DFT results

rhombohedral Ti2RhC (space group R-3m) by SevenNet-0 (machine-learned potential) -> compression modulus 176 GPa
orthorhombic Ta3WIr4 (space group Pmmm), Pd_{Ir} (next to 4 Ir, 6 Ta and 2 W), 1 out of 16 by BEEF-vdW (remark: doubtful: it includes the strain energy of another functional's geometry) -> substitution energy E_sub 0.70 eV
monoclinic NiCu2Sn4 (space group C2/m) by SevenNet-0 (machine-learned potential) -> volume 19.4 Å^3/atom
InSb5Te9 (space group P1), neutral Sb-on-Te antisite (site 5 of 9), 30-atom cell, from the pure elements by PET-OMat-S+D3(BJ) (machine-learned potential) -> defect formation energy 0.56 eV
triclinic NbSe2ICl (space group P-1), I_{Cl}[0], pure-element reservoirs, 30-atom supercell by r2SCAN+D3(BJ) -> defect formation energy 1.05 eV
Pd6SnTe2 (space group P-62m) by SOGGA -> near-Fermi-level density of states (DOS, window half-width ≈ 0.2 eV) 0.431 states/eV per atom
orthorhombic NbVMoSi2 (space group Cmmm) by PBEsol -> ΔE_f -0.53 eV/atom
tetragonal Nb4N5 (space group I4/m), O_{N} (5-fold site), 1 out of 20 by r2SCAN+D3(BJ) -> near-Fermi-level density of states (DOS, window half-width ≈ 0.4 eV) 0.235 states/eV per atom
tetragonal Ba4BiSe2 (space group I41/amd), P_{Se}, 1 out of 8 by r2SCAN -> near-Fermi-level density of states (DOS, window half-width ≈ 0.4 eV) 0.609 states/eV per atom
(100)-oriented tetragonal K3InBr4 surface (space group I4/mmm), 16.3 Å thick by HSE06 -> specific surface energy 0.09 J m-2
InBiTe2 (space group R-3m), (11-20) surface, 6.7 Å film by PBEsol -> vacuum work function 4.15 eV
Ga5BAs6 (space group Pm) by PBEsol (remark: doubtful: the gap is so narrow that the bands may be inverted) -> electron effective mass 0.06 mₑ